| formula | symmetry | method | surface energy per unit area [J/m²] |
|---|---|---|---|
| orthorhombic Y2Al3Si(111) | Pmm2, no. 25 | DFT (r2SCAN) | 1.13 |